DFT results

When Co6Pt2H (space group P-3m1) is calculated with r²SCAN, the total magnetic moment per atom is 1.32 μB/atom.

When Ba3HfNb2O9 (space group P-3m1) is calculated with r²SCAN (remark: the magnetic order is undecided), the total magnetic moment per atom is 0.00 μB/atom.